When YCo4Ni8 (space group C2/m) is calculated with r²SCAN, the density of states within about 0.4 eV of the Fermi energy is 0.947 states/eV per atom, the spin polarization around the Fermi energy is -64.92 % and the largest atomic spin magnetic moment is 1.831 μB. When substitutional chlorine on the selenium site (site 5 of 5) in trigonal Hf3TiSe5Te3 (space group P3m1) (5% Cl) is calculated with v2-sregTM, the density of states within about 0.4 eV of the Fermi energy is 0.348 states/eV per atom. We ran PBEsol on tetragonal Mg2Cd2Hg4Te7Se (space group I4mm) and found that its density of states within about 0.4 eV of the Fermi energy is 0.431 states/eV per atom. We ran HSE06 on ThRuSi3 (space group I4mm) and found that its density of states within about 0.4 eV of the Fermi energy is 0.282 states/eV per atom. When hexagonal chromium diboride (CrB2) (space group P63/mmc) is calculated with PBEsol, the density of states within about 0.4 eV of the Fermi energy is 0.377 states/eV per atom. When hexagonal Sc4P3Te (space group P63/mmc) is calculated with AM05, the density of states within about 0.4 eV of the Fermi energy is 0.255 states/eV per atom. We ran GFN1-xTB (tight binding) on substitutional nitrogen on the sulfur site (site 2 of 3) in monoclinic NbW3S3Se5 (space group Pm) (1 in 6) and found that its density of states within about 0.4 eV of the Fermi energy is 0.438 states/eV per atom. We ran HSE06 on pyrochlore yttrium iridate and found that its density of states within about 0.4 eV of the Fermi energy is 0.331 states/eV per atom. We ran HSE06 on substitutional nickel on the cobalt site in tetragonal cobalt distannide (CoSn2) (space group I4/mcm) (1 in 8) and found that its density of states within about 0.4 eV of the Fermi energy is 0.331 states/eV per atom. We ran HSE06 on substitutional arsenic on the phosphorus site (next to 3 Ir and 6 Mg) in hexagonal MgIrP (space group P-62m) (5.56% As) and found that its density of states within about 0.4 eV of the Fermi energy is 0.152 states/eV per atom. We ran HSE06 on tetragonal Y2Ru3CoSi4 (space group P-4m2) and found that its density of states within about 0.4 eV of the Fermi energy is 0.336 states/eV per atom. When tetragonal Ti2FeCoSb2 (space group I-42d) is calculated with GAM, the density of states within about 0.4 eV of the Fermi energy is 0.893 states/eV per atom, the spin polarization around the Fermi energy is -46.88 % and the largest atomic spin magnetic moment is 1.405 μB. When Au2Cu3 (space group P4/m) is calculated with HSE06, the density of states within about 0.4 eV of the Fermi energy is 0.212 states/eV per atom. When orthorhombic Ni4Cu3Al7 (space group Amm2) is calculated with LDA, the density of states within about 0.4 eV of the Fermi energy is 0.269 states/eV per atom. When rhombohedral Hf3Zr2CN4 (space group R3m) is calculated with LDA, the density of states within about 0.4 eV of the Fermi energy is 0.283 states/eV per atom. We ran HSE06 on monoclinic Sn6S5 (space group C2/m) and found that its density of states within about 0.4 eV of the Fermi energy is 0.219 states/eV per atom.